{"formula": "Ca4Ni4Sn3", "sg": "Cmcm, #63", "xc": "r2SCAN", "plasma frequency [eV]": 3.17, "rms Fermi velocity [×10⁵ m/s]": 4.23, "resistivity times mean free path [×10⁻¹⁶ Ω m²]": 23.1, "lowest plasma frequency [eV]": 1.10, "highest plasma frequency [eV]": 4.68, "resistivity times mean free path along best axis [×10⁻¹⁶ Ω m²]": 11.4}
{"formula": "Mg5Pt6Cu", "sg": "Immm, #71", "xc": "r2SCAN", "plasma frequency [eV]": 6.23, "rms Fermi velocity [×10⁵ m/s]": 9.18, "resistivity times mean free path [×10⁻¹⁶ Ω m²]": 12.2, "lowest plasma frequency [eV]": 5.85, "highest plasma frequency [eV]": 6.78, "resistivity times mean free path along best axis [×10⁻¹⁶ Ω m²]": 10.7}
{"formula": "Ta3V3B4", "sg": "Amm2, #38", "xc": "r2SCAN", "plasma frequency [eV]": 4.10, "rms Fermi velocity [×10⁵ m/s]": 4.90, "resistivity times mean free path [×10⁻¹⁶ Ω m²]": 15.1, "lowest plasma frequency [eV]": 3.84, "highest plasma frequency [eV]": 4.55, "resistivity times mean free path along best axis [×10⁻¹⁶ Ω m²]": 12.6}
{"formula": "MgRh2ZnGa2", "sg": "P-3m1, #164", "xc": "r2SCAN", "plasma frequency [eV]": 6.32, "rms Fermi velocity [×10⁵ m/s]": 8.11, "resistivity times mean free path [×10⁻¹⁶ Ω m²]": 10.1, "lowest plasma frequency [eV]": 5.78, "highest plasma frequency [eV]": 6.58, "resistivity times mean free path along best axis [×10⁻¹⁶ Ω m²]": 9.53}
{"formula": "Ca2CoRu3Si4", "sg": "P-4m2, #115", "xc": "r2SCAN", "plasma frequency [eV]": 3.11, "rms Fermi velocity [×10⁵ m/s]": 3.39, "resistivity times mean free path [×10⁻¹⁶ Ω m²]": 18.9, "lowest plasma frequency [eV]": 2.86, "highest plasma frequency [eV]": 3.22, "resistivity times mean free path along best axis [×10⁻¹⁶ Ω m²]": 17.3}
{"formula": "Zr2Fe", "sg": "Pnma", "xc": "r2SCAN", "plasma frequency [eV]": 2.26, "rms Fermi velocity [×10⁵ m/s]": 2.05, "resistivity times mean free path [×10⁻¹⁶ Ω m²]": 21.3, "lowest plasma frequency [eV]": 1.68, "highest plasma frequency [eV]": 2.52, "resistivity times mean free path along best axis [×10⁻¹⁶ Ω m²]": 16.4}
{"formula": "La7Ir5In6Ge3", "sg": "P-6, #174", "xc": "r2SCAN", "plasma frequency [eV]": 1.51, "rms Fermi velocity [×10⁵ m/s]": 1.63, "resistivity times mean free path [×10⁻¹⁶ Ω m²]": 38.1, "lowest plasma frequency [eV]": 1.28, "highest plasma frequency [eV]": 1.89, "resistivity times mean free path along best axis [×10⁻¹⁶ Ω m²]": 23.4}
{"formula": "La3YSn12", "sg": "P4/mmm, #123", "xc": "r2SCAN", "plasma frequency [eV]": 6.42, "rms Fermi velocity [×10⁵ m/s]": 8.50, "resistivity times mean free path [×10⁻¹⁶ Ω m²]": 11.2}
{"formula": "CaNi4Ir", "sg": "Cmmm, #65", "xc": "r2SCAN", "plasma frequency [eV]": 3.82, "rms Fermi velocity [×10⁵ m/s]": 2.88, "resistivity times mean free path [×10⁻¹⁶ Ω m²]": 10.8, "lowest plasma frequency [eV]": 3.27, "highest plasma frequency [eV]": 4.30, "resistivity times mean free path along best axis [×10⁻¹⁶ Ω m²]": 9.62}
{"formula": "La5Ru19P12", "sg": "P-62m, #189", "xc": "r2SCAN", "plasma frequency [eV]": 1.88, "rms Fermi velocity [×10⁵ m/s]": 2.15, "resistivity times mean free path [×10⁻¹⁶ Ω m²]": 32.2, "lowest plasma frequency [eV]": 1.15, "highest plasma frequency [eV]": 2.82, "resistivity times mean free path along best axis [×10⁻¹⁶ Ω m²]": 14.8}
{"formula": "Sr2Pd6SiP", "sg": "R-3m", "xc": "r2SCAN", "plasma frequency [eV]": 3.22, "rms Fermi velocity [×10⁵ m/s]": 4.38, "resistivity times mean free path [×10⁻¹⁶ Ω m²]": 23.2, "lowest plasma frequency [eV]": 2.53, "highest plasma frequency [eV]": 3.52, "resistivity times mean free path along best axis [×10⁻¹⁶ Ω m²]": 20.0}
{"formula": "beta-brass (CuZn)", "sg": "Pm-3m, #221", "xc": "r2SCAN", "plasma frequency [eV]": 9.94, "rms Fermi velocity [×10⁵ m/s]": 14.2, "resistivity times mean free path [×10⁻¹⁶ Ω m²]": 7.09}
{"formula": "Nb2Fe3Ge", "sg": "R-3m", "xc": "r2SCAN", "plasma frequency [eV]": 2.69, "rms Fermi velocity [×10⁵ m/s]": 1.89, "resistivity times mean free path [×10⁻¹⁶ Ω m²]": 14.0, "lowest plasma frequency [eV]": 2.56, "highest plasma frequency [eV]": 2.92, "resistivity times mean free path along best axis [×10⁻¹⁶ Ω m²]": 11.2}
{"formula": "La2Cu5Zn", "sg": "Cmcm, #63", "xc": "r2SCAN", "plasma frequency [eV]": 3.35, "rms Fermi velocity [×10⁵ m/s]": 3.79, "resistivity times mean free path [×10⁻¹⁶ Ω m²]": 17.5, "lowest plasma frequency [eV]": 2.45, "highest plasma frequency [eV]": 3.99, "resistivity times mean free path along best axis [×10⁻¹⁶ Ω m²]": 12.6}
{"formula": "NbMn3Rh4", "sg": "P4/mmm, #123", "xc": "r2SCAN", "plasma frequency [eV]": 2.89, "rms Fermi velocity [×10⁵ m/s]": 4.27, "resistivity times mean free path [×10⁻¹⁶ Ω m²]": 28.0, "lowest plasma frequency [eV]": 2.14, "highest plasma frequency [eV]": 3.20, "resistivity times mean free path along best axis [×10⁻¹⁶ Ω m²]": 22.8}
{"formula": "Ca2Pt4Zn3In", "sg": "P-4m2, #115", "xc": "r2SCAN", "plasma frequency [eV]": 4.56, "rms Fermi velocity [×10⁵ m/s]": 6.92, "resistivity times mean free path [×10⁻¹⁶ Ω m²]": 17.0, "lowest plasma frequency [eV]": 4.28, "highest plasma frequency [eV]": 4.69, "resistivity times mean free path along best axis [×10⁻¹⁶ Ω m²]": 15.9}
{"formula": "Na4MnPu3S8", "sg": "R-3m, #166", "xc": "r2SCAN", "plasma frequency [eV]": 0.32, "rms Fermi velocity [×10⁵ m/s]": 0.41, "resistivity times mean free path [×10⁻¹⁶ Ω m²]": 274, "lowest plasma frequency [eV]": 0.04, "highest plasma frequency [eV]": 0.40, "resistivity times mean free path along best axis [×10⁻¹⁶ Ω m²]": 189}
{"formula": "Mg2HfZr", "sg": "P4mm, #99", "xc": "r2SCAN", "plasma frequency [eV]": 4.03, "rms Fermi velocity [×10⁵ m/s]": 5.31, "resistivity times mean free path [×10⁻¹⁶ Ω m²]": 18.6, "lowest plasma frequency [eV]": 3.03, "highest plasma frequency [eV]": 4.44, "resistivity times mean free path along best axis [×10⁻¹⁶ Ω m²]": 15.1}
{"formula": "Zr4Co2In3Ga2", "sg": "P2/m, #10", "xc": "r2SCAN", "plasma frequency [eV]": 2.62, "rms Fermi velocity [×10⁵ m/s]": 3.75, "resistivity times mean free path [×10⁻¹⁶ Ω m²]": 28.3, "lowest plasma frequency [eV]": 1.64, "highest plasma frequency [eV]": 3.57, "resistivity times mean free path along best axis [×10⁻¹⁶ Ω m²]": 16.5}
{"formula": "Mg2RhPt3Si4", "sg": "P-4m2, #115", "xc": "r2SCAN", "plasma frequency [eV]": 4.63, "rms Fermi velocity [×10⁵ m/s]": 6.43, "resistivity times mean free path [×10⁻¹⁶ Ω m²]": 15.5, "lowest plasma frequency [eV]": 3.25, "highest plasma frequency [eV]": 5.18, "resistivity times mean free path along best axis [×10⁻¹⁶ Ω m²]": 12.2}
{"formula": "Y6Co2Sn", "sg": "Immm, #71", "xc": "r2SCAN", "plasma frequency [eV]": 1.27, "rms Fermi velocity [×10⁵ m/s]": 1.77, "resistivity times mean free path [×10⁻¹⁶ Ω m²]": 59.1, "lowest plasma frequency [eV]": 1.10, "highest plasma frequency [eV]": 1.49, "resistivity times mean free path along best axis [×10⁻¹⁶ Ω m²]": 45.1}
{"formula": "Pt3AuZn6", "sg": "P21/m, #11", "xc": "r2SCAN", "plasma frequency [eV]": 5.72, "rms Fermi velocity [×10⁵ m/s]": 8.03, "resistivity times mean free path [×10⁻¹⁶ Ω m²]": 13.2, "lowest plasma frequency [eV]": 4.11, "highest plasma frequency [eV]": 7.55, "resistivity times mean free path along best axis [×10⁻¹⁶ Ω m²]": 7.96}
{"formula": "Sc4Ir7Si6", "sg": "Im-3m", "xc": "r2SCAN", "plasma frequency [eV]": 2.65, "rms Fermi velocity [×10⁵ m/s]": 3.32, "resistivity times mean free path [×10⁻¹⁶ Ω m²]": 24.6}
{"formula": "Ni6In2C", "sg": "Fm-3m, #225", "xc": "r2SCAN", "plasma frequency [eV]": 4.03, "rms Fermi velocity [×10⁵ m/s]": 3.04, "resistivity times mean free path [×10⁻¹⁶ Ω m²]": 10.3}
{"formula": "Sc2Ru5B2Sb", "sg": "P4/mbm", "xc": "r2SCAN", "plasma frequency [eV]": 3.58, "rms Fermi velocity [×10⁵ m/s]": 3.63, "resistivity times mean free path [×10⁻¹⁶ Ω m²]": 16.2, "lowest plasma frequency [eV]": 2.43, "highest plasma frequency [eV]": 5.16, "resistivity times mean free path along best axis [×10⁻¹⁶ Ω m²]": 8.80}
{"formula": "Zr3Pd3Zn2Al", "sg": "Amm2", "xc": "r2SCAN", "plasma frequency [eV]": 3.29, "rms Fermi velocity [×10⁵ m/s]": 3.42, "resistivity times mean free path [×10⁻¹⁶ Ω m²]": 16.8, "lowest plasma frequency [eV]": 1.93, "highest plasma frequency [eV]": 4.78, "resistivity times mean free path along best axis [×10⁻¹⁶ Ω m²]": 8.72}
{"formula": "Sr3Ca4Ag4", "sg": "Immm, #71", "xc": "r2SCAN", "plasma frequency [eV]": 3.35, "rms Fermi velocity [×10⁵ m/s]": 4.38, "resistivity times mean free path [×10⁻¹⁶ Ω m²]": 21.0, "lowest plasma frequency [eV]": 3.30, "highest plasma frequency [eV]": 3.40, "resistivity times mean free path along best axis [×10⁻¹⁶ Ω m²]": 20.5}
{"formula": "Co3Ni2", "sg": "R-3m, #166", "xc": "r2SCAN", "plasma frequency [eV]": 7.08, "rms Fermi velocity [×10⁵ m/s]": 5.10, "resistivity times mean free path [×10⁻¹⁶ Ω m²]": 6.28, "lowest plasma frequency [eV]": 6.20, "highest plasma frequency [eV]": 7.49, "resistivity times mean free path along best axis [×10⁻¹⁶ Ω m²]": 5.21}
{"formula": "CaAlSi", "sg": "P63/mmc", "xc": "r2SCAN", "plasma frequency [eV]": 3.03, "rms Fermi velocity [×10⁵ m/s]": 4.69, "resistivity times mean free path [×10⁻¹⁶ Ω m²]": 27.2, "lowest plasma frequency [eV]": 2.37, "highest plasma frequency [eV]": 3.31, "resistivity times mean free path along best axis [×10⁻¹⁶ Ω m²]": 23.9}
{"formula": "Ti3GeCN", "sg": "P-3m1, #164", "xc": "r2SCAN", "plasma frequency [eV]": 3.44, "rms Fermi velocity [×10⁵ m/s]": 4.01, "resistivity times mean free path [×10⁻¹⁶ Ω m²]": 19.0, "lowest plasma frequency [eV]": 2.92, "highest plasma frequency [eV]": 3.66, "resistivity times mean free path along best axis [×10⁻¹⁶ Ω m²]": 15.9}
{"formula": "Ni4Rh5", "sg": "I4/mmm", "xc": "r2SCAN", "plasma frequency [eV]": 5.36, "rms Fermi velocity [×10⁵ m/s]": 3.82, "resistivity times mean free path [×10⁻¹⁶ Ω m²]": 7.76, "lowest plasma frequency [eV]": 5.15, "highest plasma frequency [eV]": 5.75, "resistivity times mean free path along best axis [×10⁻¹⁶ Ω m²]": 6.74}
{"formula": "RhAuAl2", "sg": "P4/mmm, #123", "xc": "r2SCAN", "plasma frequency [eV]": 6.91, "rms Fermi velocity [×10⁵ m/s]": 8.82, "resistivity times mean free path [×10⁻¹⁶ Ω m²]": 9.98, "lowest plasma frequency [eV]": 6.53, "highest plasma frequency [eV]": 7.61, "resistivity times mean free path along best axis [×10⁻¹⁶ Ω m²]": 7.75}